DFT results

Crystal, Case, Functional, Remark, log₁₀ of the rate coefficient in cm³ molecule⁻¹ s⁻¹ at 100 °C in the high-pressure limit, log₁₀ of the rate coefficient in cm³ molecule⁻¹ s⁻¹ at 200 °C in the high-pressure limit, log₁₀ of the rate coefficient in cm³ molecule⁻¹ s⁻¹ at 300 °C in the high-pressure limit, log₁₀ of the rate coefficient in cm³ molecule⁻¹ s⁻¹ at 400 °C in the high-pressure limit
the gas-phase abstraction WF6 + SiH3 → WF5 + SiH3F, -, transition-state theory with Eckart tunneling on PBE0-D3(BJ)//ωB97X-D3(BJ), not checked against measurements; strong spin-orbit coupling is left out, -15.8, -15.1, -14.6, -14.3
gas-phase ligand exchange Pt(CH3)2(cod) + AlH3 → PtH(CH3)(cod) + AlH2(CH3), "cod: 1,5-cyclooctadiene", transition-state theory with Eckart tunneling on PBE0-D3(BJ)//ωB97X-D3(BJ), "not checked against measurements; one step's saddle wasn't found in DFT; overstated, as the saddle lies below the reactants", -9.4, -9.4, -9.5, -9.9
gas-phase oxidative addition Ru(C2H5)Cp(CO) + HCl → RuH(C2H5)CpCl(CO), -, transition-state theory with Eckart tunneling on PW6B95-D3(BJ)//ωB97X-D3(BJ), the same calculation in ωB97M-V missed its lab check on rates; may be far slower at low pressure, -17.1, -16.1, -15.4, -14.9
gas-phase ligand-exchange reaction Ta(CH3)3Cl2 + SiH2Cl2 → Ta(CH3)2Cl3 + SiH2ClCH3, -, transition-state theory with Eckart tunneling on PW6B95-D3(BJ)//ωB97X-D3(BJ), not checked against measurements, -33.8, -29.9, -27.3, -25.5